{"formula": "α-cristobalite SiO₂(101) with single silanols (one OH per surface Si) at 4.9 per nm²", "case": "reaction O-Ni(iPr-amd)* + H2 → O-NiH* + HiPr-amd (co-reactant's ligand exchange; following O-H* + Ni(iPr-amd)2 → O-Ni(iPr-amd)* + HiPr-amd; the grafted Ni is bonded to one O and one OH of the surface; iPr-amd = N,N'-diisopropylacetamidinato), 1.63 nm² cell", "xc": "RPBE//r2SCAN+rVV10", "remark": "r2SCAN+rVV10 missed its lab check on barriers; a spin crossing wasn't calculated; the reference surface isn't in its lowest form; the reference surface relaxed to a lower form; the saddle may be that of another motion; the surface has already gained unpaired spins", "ΔE‡ (from the adsorbed state) [eV]": 0.62}